DFT results

DFT-LDA gives AgCuO2 [#47] a formation energy from the elements of -0.63 eV per atom.

PET-MAD-S 1.6 (machine-learned potential) gives ordered AgIn0.5Ga0.5SeTe [#5] a formation energy from the elements of -0.44 eV per atom.

PET-OMAD-S (machine-learned potential) predicts that CuY2ScN [#123] has a formation energy from the elements of -0.80 eV per atom.

DFT (PBEsol) predicts that BaCaLa2Au [#123] has a formation energy from the elements of -0.17 eV per atom.

r2SCAN meta-GGA predicts that AgCu2VSe4 [P-42m] has a formation energy from the elements of -0.52 eV per atom.

DFT-LDA predicts that Zr2PtS2Se4 [#156] (remark: doubtful: it includes the strain energy of another functional's geometry) has a formation energy from the elements of -1.07 eV per atom.

SCAN+rVV10 predicts that MgTl2SiS4 [#121] has a formation energy from the elements of -0.93 eV per atom.

DFT-LDA gives monoclinic ZrO2 [#14] (remark: doubtful: it includes the strain energy of another functional's geometry) a formation energy from the elements of -3.85 eV per atom. In experiments on it, the formation enthalpy is -263.04 kcal/mol (α, monoclinic, single crystal, 298.15 K).

r2SCAN meta-GGA predicts that Zr6C5 [C2/m] has a formation energy from the elements of -1.03 eV per atom.

MACE-MPA-0 (machine-learned potential) predicts that Hg5Se3Te2 [R3m] has a formation energy from the elements of -0.20 eV per atom.

HSE06 hybrid DFT gives ordered Mg0.25Zn0.75S0.25Se0.75 [#8] a formation energy from the elements of -1.02 eV per atom.

DFT-LDA gives Mn2GaC MAX phase [P63/mmc] a formation energy from the elements of -0.19 eV per atom.